When the etch step (*O)Si(CH3)3 + COF2(g) → (*O)SiF(CH3)2 + CH3(COF)(g) (COF2 replacing CH3) on α-cristobalite SiO2(101) with 2.4 OSiMe3 and 2.4 OH per nm² (1.63 nm² cell) is calculated with rev-vdW-DF2//r2SCAN+rVV10 (remark: r2SCAN+rVV10 missed its lab check on barriers; the saddle may be that of another motion), the activation energy from the adsorbed state is 1.43 eV, the saddle-point energy relative to the separated reactants is 1.17 eV, the reverse barrier height referenced to the adsorbed products is 3.63 eV and the highest overall barrier between any state and a later state, with the desorption step counted is 1.43 eV.

When a free-standing [100] NW (diameter 1.26 nm) of WSi₂ [I4/mmm, tetragonal] (modeled as a periodic W₁₀Si₂₀ cell of 30 atoms) is calculated with r2SCAN meta-GGA (remark: another spin state competes), the N(EF) is 0.462 states/(eV atom).

When the mean line of the regular Ti atoms inside the electrode in a stack of metal-insulator-metal stack (amorphous ZrO₂, TiN(001) electrodes) is calculated with LAK ΔSCF on r2SCAN geometries (remark: one small model of the interface; the stack has a lower, rebuilt form), the EB(Ti 2p3/2) relative to EF, calibrated to one measured peak is 454.99 eV.

We ran r2SCAN on r2SCAN+rVV10 geometries on a freestanding (112)-oriented tetragonal ZrO₂ (P42/nmc) thin film with a thickness of 8 cation layers (indices for (a, b, c) = (3.6, 3.6, 5.2) Å, 3 HCl(ads) per 37 Å² on each side) (remark: not checked against measurements; it may have no barrier to the lower form; sensitive to the arrangement of H; only metastable) and found that its absolute difference in E_vac between the top and bottom surfaces is 0.00 eV.

When Al on Si's site next to interstitial Li in diamond cubic Si [Fd-3m] (in its lowest form at each charge) is calculated with r2SCAN meta-GGA, the minimum principal component of the elastic dipole tensor for q = 0 (positive = expansive) is 5.9 eV, the second-largest principal component of the elastic dipole tensor for charge state 0 (positive if the defect expands the lattice) is 5.9 eV and the largest eigenvalue of the defect force-dipole tensor at charge 0 (positive when the defect expands the lattice) is 7.7 eV.

We ran LAK on r2SCAN geometries on an O vacancy (charge +1; the missing O was bonded to 1 In, 1 Ga and 1 Zn; nearest metals In at 2.2 Å, Ga at 2.5 Å, Zn at 2.6 Å, Zn at 2.7 Å and In at 3.4 Å) in amorphous In-Ga-Zn-O (In:Ga:Zn = 3:2:1) (remark: not checked against measurements; a learned potential made the glass; it may ionize in a larger cell; this form is never the stable one in HSE06) and found that its RMS field spread σB of the whole In, Ga and H EPR hyperfine pattern about its center of gravity is 384.2 mT, its second-moment width √M2 of the full In, Ga and H ESR hyperfine envelope omitting the nucleus with the largest share of M2 is 60.9 mT and its spin participation ratio (as a fraction of a cell of about 170 atoms) is 0.079.

When the etch step O3(g) → O (on 3 Ru) + O2 (on 3 Ru) (O3 breaking its O-O bond) on Ru (0001) surface, no adsorbates (1.01 nm² supercell) is calculated with rev-vdW-DF2//r2SCAN+rVV10 (remark: not checked against measurements), the reaction energy relative to the separated reactants is -6.57 eV.

We ran r2SCAN meta-GGA on Al on N's site in Mo2N [I41/amd] (rich limits set by the pure elements or spontaneous vacancies, ignoring other compounds) (remark: not checked against measurements; the host's order may not be its lowest; the perfect host can distort, which makes this less sure) and found that its solution energy of Al under Mo-rich conditions, relative to bulk Al is 5.26 eV and its solution energy of Al under N-rich conditions, relative to bulk Al is 5.30 eV.